formula; case; functional; remark; result
gas-phase electron-impact dissociative ionization HfOBr + e⁻ → O⁺ + HfBr + 2e⁻; -; PBE0-D3(BJ)//ωB97X-D3(BJ); not checked against measurements; thermochemical reaction threshold ΔE(0 K) 21.42 eV
dried amorphous SiO2, with strained, exposed Si and 1.4 free OH per nm²; O atom (bonded to C, and to Si of the surface) of intact adsorbed CF3COOH, coverage 0.69 per nm²; r2SCAN ΔSCF on r2SCAN+rVV10 geometries; "not checked against measurements; one small patch, and a learned potential made the glass; the surface is metastable, as it has a lower form; at best metastable, as a reacted form is lower"; "ΔBE(O 1s) vs. O bonded to C in CF3COOH(g) 1.02 eV; O 1s XPS shift due to initial-state effects, relative to C-bound O in CF3COOH vapor 2.21 eV; screening term in ΔEB(O 1s) relative to C-bound O in CF3COOH(g) -1.19 eV"
NiSi(111) slab with one As atom substituted at the Ni site 0.5 Å below its Ni/Si-terminated surface; c > a > b cell setting, As does not stay on the site when relaxed; rev-vdW-DF2; -; "signed vertical distance of As above the clean slab's top atoms 1.13 Å; deviation of the arsenic atom from the regular lattice position 2.02 Å; distance from the arsenic atom to its nearest silicon neighbor 2.39 Å; net Bader charge of As -0.54 e; maximal displacement magnitude among host atoms 0.54 Å"
amorphous In-Ga oxide (In:Ga = 1:1); "O atom (bonded to 3 In and 1 Ga; 3.61 Å from the defect) at interstitial H (charge +1; as a hydroxyl; nearest metals Ga at 2.4 Å, In at 2.6 Å, In at 2.6 Å, In at 2.9 Å and In at 3.2 Å)"; HSE06 on r2SCAN geometries; "such values missed their lab check; a learned potential made the glass"; NQCC C_Q for ¹⁷O 1.81 MHz